Computed values

[transition-state theory on HSE06-D3(BJ)//r2SCAN+rVV10 (no better than guessing on published processes)] Si(100)(2×1) with each dimer carrying one OH and one H, the OH all on one side of the dimer row, vs. amorphous SiO2 with 4.1 OH/nm², initial uptake of bis(cyclopentadienyl)ruthenium with no inhibitor, precursor supplied at 10 Pa (remark: r2SCAN+rVV10 missed its lab check on sticking probabilities; first steps on ideal surfaces, not a film's selectivity; one patch of a glass that a learned potential made; the slab has a lower form; this approach missed its lab check on selectivity; uptake on hydroxylated Si may be too high): log10 of the uptake rate on hydroxylated Si over that on SiO2 (150 °C) = -4.0, log10 of the uptake rate on hydroxylated Si over that on SiO2 (250 °C) = -4.0, log10 of the uptake rate on hydroxylated Si over that on SiO2 (350 °C) = -4.0